We ran PET-MAD-S 1.6 (machine-learned potential) on Pb1 Se1 Sn1 Te1 in P4mm, no. 99 (+3% uniaxial strain along [001]) and found that its energy relative to the unstrained cell is 4.951 meV/atom and its uniaxial stress, positive in tension is 1.469 GPa.
We ran MACE-MPA-0+D3(BJ) (machine-learned potential) on C3H7NO2Se in P212121, no. 19 (remark: without LO-TO splitting) and found that its top optical phonon is 3163 cm-1.